Relaxed structures from a DFT study of interstitial Au at the 30° Shockley partial in Si (Fd-3m)

They can include metastable forms and reference structures, such as a clean host or a free molecule. Learned potentials proposed many of the starting structures, and made any amorphous part.

The defect in the perfect supercell (AuSi576, charge -1), relaxed in r2SCAN:
577
Lattice="20.0042 -18.8602 0 20.0042 18.8602 0 0 0 15.3993" pbc="T T T"
Si 19.999 -16.504 0.003
Si 22.22 -15.719 0.004
Si 15.555 -13.359 0.002
Si 22.201 -13.361 0.012
Si 17.777 -12.574 0.002
Si 24.41 -12.573 0.024
Si 11.112 -10.215 0.001
Si 17.78 -10.217 0.002
Si 24.44 -10.216 0.008
Si 13.335 -9.43 0.001
Si 20.001 -9.431 0.002
Si 26.656 -9.419 0.014
Si 13.336 -7.073 0.001
Si 20.004 -7.074 0.002
Si 26.668 -7.064 0.007
Si 8.889 -6.285 0.001
Si 15.559 -6.289 0.002
Si 22.226 -6.287 0.003
Si 28.882 -6.252 0.021
Si 8.89 -3.927 0.001
Si 15.56 -3.932 0.002
Si 22.227 -3.929 0.002
Si 28.887 -3.905 0.011
Si 35.562 -3.925 0.001
Si 4.441 -3.145 0.002
Si 11.114 -3.143 0.002
Si 17.782 -3.144 0.002
Si 24.449 -3.14 0.002
Si 31.116 -3.136 0.003
Si 4.44 -0.789 0.002
Si 11.114 -0.785 0.002
Si 17.782 -0.787 0.001
Si 24.449 -0.783 0.002
Si 31.116 -0.78 0.003
Si 37.783 -0.784 0.001
Si 6.662 -0.003 0.002
Si 13.339 -0.006 0.006
Si 20.005 0 0.002
Si 26.67 0.006 0.002
Si 33.34 0.005 0.001
Si 13.341 2.348 0.004
Si 6.661 2.353 0.003
Si 20.005 2.357 0.001
Si 26.67 2.362 0.001
Si 33.339 2.361 0.001
Si 8.885 3.126 0.01
Si 15.56 3.142 0.002
Si 22.227 3.145 0.001
Si 28.893 3.146 0.001
Si 35.561 3.145 0.001
Si 8.866 5.472 0.033
Si 15.568 5.499 0.004
Si 22.228 5.502 0.001
Si 28.894 5.503 0
Si 17.787 6.286 0.005
Si 24.45 6.29 0
Si 31.116 6.288 0.001
Si 17.78 8.643 0.001
Si 24.449 8.647 0
Si 11.132 8.673 0.031
Si 13.35 9.44 0.009
Si 20.002 9.43 0.001
Si 26.671 9.432 0.001
Si 13.337 11.795 0.002
Si 20.001 11.787 0.001
Si 26.671 11.79 0.001
Si 15.558 12.578 0
Si 22.223 12.573 0.001
Si 22.223 14.929 0.001
Si 17.78 15.719 0.001
Si 20 18.859 0.002
Si 11.175 6.243 0.103
Si 18.887 -15.717 1.928
Si 18.878 -13.361 1.932
Si 25.55 -13.36 1.932
Si 14.444 -12.573 1.926
Si 21.097 -12.574 1.935
Si 14.445 -10.216 1.926
Si 21.108 -10.217 1.93
Si 27.783 -10.216 1.928
Si 10.001 -9.428 1.925
Si 16.669 -9.432 1.927
Si 23.331 -9.431 1.931
Si 30.005 -9.42 1.939
Si 10.001 -7.071 1.926
Si 16.67 -7.076 1.926
Si 23.337 -7.072 1.928
Si 30.002 -7.064 1.93
Si 12.224 -6.287 1.926
Si 18.893 -6.288 1.927
Si 25.559 -6.28 1.931
Si 32.226 -6.285 1.926
Si 5.555 -3.928 1.926
Si 12.225 -3.93 1.927
Si 18.894 -3.931 1.927
Si 25.558 -3.923 1.93
Si 32.227 -3.926 1.927
Si 7.778 -3.142 1.927
Si 14.45 -3.149 1.928
Si 21.116 -3.144 1.927
Si 27.777 -3.127 1.934
Si 34.449 -3.141 1.926
Si 1.109 -0.785 1.927
Si 7.779 -0.785 1.927
Si 14.451 -0.793 1.928
Si 21.117 -0.786 1.926
Si 27.779 -0.773 1.931
Si 34.448 -0.784 1.926
Si 3.331 0 1.927
Si 10.005 -0.004 1.93
Si 16.672 -0.002 1.927
Si 23.338 0.002 1.927
Si 30.004 0.005 1.927
Si 36.671 0.001 1.926
Si 3.33 2.357 1.928
Si 10.005 2.351 1.931
Si 16.673 2.355 1.927
Si 23.338 2.36 1.926
Si 30.004 2.362 1.926
Si 36.67 2.358 1.927
Si 5.554 3.144 1.927
Si 12.237 3.112 1.942
Si 18.895 3.142 1.927
Si 25.559 3.148 1.926
Si 32.226 3.146 1.926
Si 18.9 5.5 1.928
Si 25.561 5.505 1.924
Si 32.226 5.503 1.926
Si 7.768 6.284 1.941
Si 14.48 6.285 1.941
Si 21.12 6.288 1.927
Si 27.783 6.29 1.925
Si 14.454 8.643 1.93
Si 21.116 8.645 1.925
Si 27.783 8.647 1.925
Si 16.674 9.428 1.929
Si 23.337 9.432 1.925
Si 16.668 11.787 1.926
Si 23.336 11.789 1.926
Si 18.89 12.574 1.926
Si 25.559 12.575 1.926
Si 18.891 14.931 1.926
Si 21.113 15.717 1.926
Si 12.283 5.458 2.012
Si 22.233 5.503 3.849
Si 28.892 5.504 3.85
Si 24.453 6.291 3.849
Si 31.114 6.289 3.85
Si 24.45 8.648 3.849
Si 20.001 -16.503 3.852
Si 22.223 -15.717 3.852
Si 15.55 -13.359 3.853
Si 22.219 -13.36 3.855
Si 17.77 -12.575 3.854
Si 24.441 -12.574 3.855
Si 11.111 -10.215 3.85
Si 17.778 -10.218 3.853
Si 24.448 -10.217 3.853
Si 13.334 -9.431 3.85
Si 20 -9.431 3.854
Si 26.672 -9.431 3.854
Si 13.336 -7.074 3.851
Si 20.003 -7.074 3.853
Si 26.671 -7.071 3.852
Si 8.89 -6.286 3.851
Si 15.56 -6.292 3.851
Si 22.226 -6.287 3.853
Si 28.892 -6.28 3.854
Si 8.891 -3.929 3.852
Si 15.561 -3.937 3.851
Si 22.226 -3.929 3.853
Si 28.891 -3.923 3.854
Si 35.56 -3.929 3.851
Si 4.444 -3.142 3.851
Si 11.115 -3.147 3.853
Si 17.783 -3.146 3.852
Si 24.447 -3.139 3.854
Si 31.115 -3.14 3.852
Si 4.445 -0.784 3.852
Si 11.116 -0.791 3.854
Si 17.784 -0.789 3.851
Si 24.448 -0.782 3.852
Si 31.114 -0.783 3.851
Si 37.783 -0.786 3.851
Si -0.003 0 3.851
Si 6.668 0.001 3.852
Si 13.343 -0.016 3.858
Si 20.006 -0.001 3.851
Si 26.668 0.011 3.854
Si 33.337 0.002 3.851
Si 13.346 2.338 3.861
Si 6.668 2.359 3.852
Si 20.007 2.357 3.85
Si 26.669 2.366 3.852
Si 33.336 2.359 3.851
Si 8.892 3.142 3.852
Si 15.564 3.14 3.853
Si 22.228 3.146 3.85
Si 28.893 3.147 3.851
Si 35.558 3.144 3.852
Si 8.891 5.499 3.856
Si 15.579 5.498 3.86
Si 11.114 6.285 3.873
Si 17.798 6.286 3.857
Si 11.115 8.644 3.854
Si 17.787 8.644 3.853
Si 13.337 9.428 3.851
Si 20.008 9.431 3.852
Si 26.672 9.432 3.85
Si 13.334 11.787 3.851
Si 20.003 11.788 3.851
Si 26.671 11.789 3.851
Si 15.556 12.573 3.851
Si 22.226 12.575 3.851
Si 22.226 14.932 3.851
Si 17.778 15.717 3.851
Si 18.888 -15.717 5.776
Si 18.885 -13.36 5.777
Si 25.559 -13.359 5.778
Si 14.438 -12.573 5.776
Si 21.107 -12.574 5.778
Si 14.443 -10.216 5.776
Si 21.113 -10.217 5.777
Si 27.785 -10.217 5.779
Si 10 -9.429 5.776
Si 16.666 -9.432 5.776
Si 23.338 -9.431 5.779
Si 10.001 -7.072 5.776
Si 16.669 -7.076 5.777
Si 23.338 -7.073 5.778
Si 30.004 -7.072 5.778
Si 12.225 -6.29 5.776
Si 18.892 -6.288 5.777
Si 25.561 -6.287 5.779
Si 32.227 -6.287 5.777
Si 5.556 -3.927 5.776
Si 12.227 -3.935 5.777
Si 18.893 -3.931 5.777
Si 25.559 -3.928 5.777
Si 32.226 -3.929 5.776
Si 14.453 -3.157 5.777
Si 7.779 -3.142 5.776
Si 21.115 -3.143 5.777
Si 27.78 -3.136 5.777
Si 34.449 -3.143 5.776
Si 1.109 -0.785 5.776
Si 7.78 -0.784 5.777
Si 14.457 -0.805 5.776
Si 21.116 -0.786 5.776
Si 27.78 -0.779 5.776
Si 34.448 -0.785 5.775
Si 3.332 0.001 5.776
Si 10.004 -0.002 5.777
Si 16.675 -0.005 5.776
Si 23.337 0.004 5.776
Si 30.003 0.003 5.776
Si 36.671 0 5.776
Si 3.333 2.359 5.777
Si 10.004 2.355 5.777
Si 16.678 2.352 5.775
Si 23.338 2.361 5.775
Si 30.003 2.36 5.775
Si 36.67 2.358 5.776
Si 5.556 3.143 5.778
Si 12.229 3.136 5.776
Si 18.899 3.142 5.776
Si 32.224 3.145 5.776
Si 25.558 3.152 5.776
Si 12.231 5.496 5.777
Si 18.913 5.499 5.775
Si 25.561 5.507 5.775
Si 32.222 5.502 5.776
Si 7.782 6.285 5.779
Si 14.455 6.285 5.775
Si 21.129 6.288 5.776
Si 27.783 6.29 5.775
Si 14.451 8.643 5.776
Si 21.121 8.646 5.775
Si 27.782 8.647 5.775
Si 10.004 9.428 5.778
Si 16.672 9.429 5.775
Si 23.341 9.433 5.776
Si 16.669 11.787 5.776
Si 23.338 11.79 5.775
Si 18.891 12.574 5.776
Si 25.56 12.576 5.776
Si 18.891 14.931 5.776
Si 21.113 15.718 5.776
Si 20.001 -16.503 7.701
Si 22.223 -15.717 7.701
Si 15.55 -13.359 7.699
Si 22.22 -13.36 7.7
Si 17.77 -12.575 7.698
Si 24.442 -12.574 7.702
Si 11.111 -10.215 7.701
Si 17.777 -10.218 7.7
Si 24.449 -10.217 7.704
Si 13.334 -9.431 7.702
Si 19.999 -9.431 7.7
Si 26.674 -9.431 7.706
Si 13.336 -7.074 7.702
Si 20.003 -7.073 7.702
Si 26.672 -7.073 7.704
Si 8.89 -6.286 7.701
Si 15.56 -6.292 7.703
Si 22.226 -6.287 7.703
Si 28.892 -6.28 7.701
Si 8.89 -3.929 7.701
Si 15.562 -3.937 7.703
Si 22.226 -3.929 7.702
Si 28.891 -3.922 7.699
Si 35.56 -3.929 7.7
Si 4.444 -3.141 7.701
Si 11.115 -3.147 7.7
Si 17.783 -3.146 7.702
Si 24.447 -3.139 7.7
Si 31.115 -3.141 7.701
Si 4.445 -0.784 7.701
Si 11.116 -0.792 7.7
Si 17.784 -0.789 7.702
Si 24.448 -0.781 7.699
Si 31.114 -0.784 7.7
Si 37.783 -0.786 7.7
Si -0.003 0 7.701
Si 6.668 0.001 7.702
Si 13.344 -0.016 7.695
Si 20.006 -0.001 7.702
Si 26.668 0.011 7.698
Si 33.337 0.002 7.7
Si 13.346 2.337 7.691
Si 6.669 2.359 7.703
Si 20.007 2.357 7.701
Si 26.669 2.366 7.699
Si 33.336 2.359 7.7
Si 8.893 3.143 7.703
Si 15.565 3.139 7.697
Si 22.229 3.146 7.701
Si 28.892 3.147 7.7
Si 35.558 3.144 7.7
Si 8.892 5.5 7.701
Si 15.582 5.498 7.69
Si 22.234 5.503 7.702
Si 28.892 5.504 7.701
Si 11.116 6.285 7.684
Si 17.8 6.286 7.694
Si 24.454 6.29 7.702
Si 31.114 6.289 7.701
Si 11.115 8.643 7.7
Si 17.788 8.644 7.698
Si 24.45 8.647 7.701
Si 13.338 9.428 7.702
Si 20.008 9.431 7.699
Si 26.672 9.432 7.701
Si 13.334 11.786 7.702
Si 20.004 11.789 7.7
Si 26.671 11.789 7.701
Si 15.557 12.573 7.701
Si 22.226 12.575 7.7
Si 22.226 14.933 7.7
Si 17.779 15.717 7.7
Si 12.286 5.458 9.543
Si 18.887 -15.717 9.625
Si 18.879 -13.36 9.621
Si 25.553 -13.359 9.626
Si 14.443 -12.573 9.626
Si 21.098 -12.575 9.619
Si 14.446 -10.216 9.626
Si 21.109 -10.217 9.625
Si 27.785 -10.217 9.632
Si 10.001 -9.428 9.626
Si 16.669 -9.433 9.627
Si 23.332 -9.432 9.626
Si 30.007 -9.42 9.615
Si 10.001 -7.071 9.626
Si 16.671 -7.076 9.628
Si 23.337 -7.073 9.627
Si 30.002 -7.065 9.624
Si 12.224 -6.287 9.626
Si 18.893 -6.288 9.627
Si 25.559 -6.28 9.625
Si 32.227 -6.286 9.627
Si 5.555 -3.928 9.626
Si 12.225 -3.93 9.627
Si 18.894 -3.931 9.627
Si 25.558 -3.923 9.624
Si 32.227 -3.927 9.625
Si 7.778 -3.142 9.626
Si 14.45 -3.149 9.626
Si 21.116 -3.144 9.627
Si 27.778 -3.126 9.619
Si 34.449 -3.141 9.625
Si 1.109 -0.785 9.625
Si 7.779 -0.785 9.627
Si 14.452 -0.794 9.625
Si 21.117 -0.786 9.626
Si 27.779 -0.773 9.621
Si 34.448 -0.785 9.625
Si 3.331 0 9.626
Si 10.005 -0.005 9.623
Si 16.673 -0.002 9.625
Si 23.338 0.002 9.626
Si 30.004 0.005 9.624
Si 36.671 0 9.625
Si 3.331 2.358 9.626
Si 10.006 2.35 9.623
Si 16.674 2.355 9.625
Si 23.339 2.359 9.626
Si 30.004 2.361 9.625
Si 36.67 2.358 9.625
Si 5.555 3.144 9.628
Si 12.238 3.112 9.61
Si 18.895 3.142 9.625
Si 25.56 3.148 9.626
Si 32.226 3.146 9.625
Si 18.901 5.5 9.624
Si 25.562 5.504 9.627
Si 32.226 5.503 9.625
Si 7.77 6.283 9.617
Si 14.482 6.285 9.609
Si 21.121 6.288 9.625
Si 27.783 6.289 9.627
Si 14.456 8.643 9.621
Si 21.116 8.645 9.625
Si 27.783 8.646 9.626
Si 16.675 9.429 9.622
Si 23.338 9.432 9.626
Si 16.669 11.788 9.626
Si 23.337 11.789 9.626
Si 18.891 12.574 9.625
Si 25.559 12.575 9.626
Si 18.891 14.931 9.625
Si 21.113 15.717 9.625
Si 20 -16.504 11.549
Si 22.22 -15.719 11.55
Si 22.202 -13.361 11.542
Si 24.413 -12.573 11.534
Si 24.44 -10.216 11.549
Si 26.655 -9.419 11.544
Si 26.668 -7.064 11.549
Si 28.881 -6.253 11.533
Si 28.887 -3.906 11.542
Si 35.563 -3.924 11.549
Si 31.116 -3.136 11.549
Si 31.116 -0.78 11.549
Si 13.34 -0.007 11.548
Si 33.339 0.004 11.55
Si 13.341 2.348 11.547
Si 33.338 2.36 11.55
Si 8.886 3.126 11.545
Si 15.56 3.142 11.549
Si 8.868 5.473 11.526
Si 15.569 5.499 11.547
Si 11.18 6.241 11.451
Si 17.788 6.285 11.547
Si 17.781 8.643 11.55
Si 11.133 8.675 11.524
Si 13.351 9.44 11.543
Si 17.78 15.719 11.55
Si 20.001 18.86 11.55
Si 15.555 -13.358 11.55
Si 17.776 -12.574 11.55
Si 11.112 -10.215 11.551
Si 17.78 -10.217 11.551
Si 13.335 -9.43 11.551
Si 20.001 -9.431 11.552
Si 13.336 -7.073 11.551
Si 20.004 -7.074 11.552
Si 8.89 -6.285 11.551
Si 15.559 -6.289 11.552
Si 22.227 -6.287 11.553
Si 8.89 -3.928 11.551
Si 15.56 -3.932 11.552
Si 22.227 -3.929 11.552
Si 4.441 -3.145 11.55
Si 11.114 -3.143 11.551
Si 17.782 -3.144 11.552
Si 24.449 -3.14 11.551
Si 4.44 -0.789 11.551
Si 11.114 -0.785 11.551
Si 17.783 -0.787 11.551
Si 24.449 -0.783 11.551
Si 37.783 -0.784 11.55
Si 6.662 -0.002 11.552
Si 20.005 0 11.551
Si 26.67 0.006 11.55
Si 6.662 2.353 11.553
Si 20.005 2.358 11.551
Si 26.67 2.362 11.55
Si 22.227 3.145 11.55
Si 28.893 3.146 11.55
Si 35.561 3.145 11.55
Si 22.228 5.502 11.551
Si 28.894 5.503 11.551
Si 24.45 6.289 11.551
Si 31.116 6.288 11.551
Si 24.449 8.647 11.55
Si 20.003 9.429 11.55
Si 26.671 9.432 11.551
Si 13.338 11.794 11.551
Si 20.001 11.787 11.55
Si 26.671 11.789 11.551
Si 15.558 12.579 11.551
Si 22.223 12.573 11.55
Si 22.223 14.93 11.55
Si 18.892 -15.715 13.475
Si 18.887 -13.358 13.476
Si 25.43 -13.401 13.479
Si 14.444 -12.573 13.475
Si 21.108 -12.573 13.477
Si 14.446 -10.216 13.476
Si 21.112 -10.216 13.477
Si 27.74 -10.188 13.478
Si 10.001 -9.428 13.475
Si 16.669 -9.432 13.476
Si 23.336 -9.431 13.478
Si 30.006 -9.284 13.477
Si 10.001 -7.071 13.476
Si 16.67 -7.075 13.476
Si 23.339 -7.073 13.477
Si 30.002 -6.942 13.476
Si 12.224 -6.286 13.476
Si 18.893 -6.288 13.477
Si 25.561 -6.284 13.477
Si 32.248 -6.255 13.476
Si 5.555 -3.928 13.476
Si 12.225 -3.929 13.476
Si 18.893 -3.93 13.476
Si 25.56 -3.926 13.476
Si 32.237 -3.908 13.475
Si 7.778 -3.141 13.476
Si 14.449 -3.145 13.476
Si 21.116 -3.143 13.476
Si 27.781 -3.135 13.476
Si 34.458 -3.128 13.475
Si 1.101 -0.794 13.475
Si 7.779 -0.783 13.476
Si 14.449 -0.789 13.476
Si 21.116 -0.786 13.476
Si 27.78 -0.779 13.475
Si 34.455 -0.774 13.475
Si 3.321 -0.012 13.476
Si 10.003 0.003 13.476
Si 16.672 -0.001 13.476
Si 23.338 0.002 13.476
Si 30.005 0.003 13.475
Si 36.676 0.007 13.476
Si 3.316 2.341 13.476
Si 10.003 2.36 13.477
Si 16.67 2.357 13.475
Si 23.338 2.36 13.475
Si 30.005 2.36 13.475
Si 36.674 2.362 13.475
Si 5.532 3.113 13.477
Si 12.237 3.124 13.476
Si 18.893 3.143 13.476
Si 25.559 3.147 13.475
Si 32.227 3.145 13.475
Si 12.267 5.471 13.479
Si 18.895 5.501 13.476
Si 25.561 5.504 13.475
Si 32.227 5.503 13.475
Si 7.634 6.236 13.479
Si 14.47 6.281 13.475
Si 21.116 6.287 13.475
Si 27.783 6.289 13.475
Au 9.975 7.081 13.47
Si 14.445 8.641 13.476
Si 21.114 8.645 13.475
Si 27.783 8.646 13.475
Si 16.666 9.427 13.475
Si 23.336 9.432 13.475
Si 16.665 11.785 13.475
Si 23.336 11.789 13.475
Si 18.887 12.57 13.475
Si 25.559 12.575 13.475
Si 18.887 14.928 13.475
Si 21.108 15.711 13.475
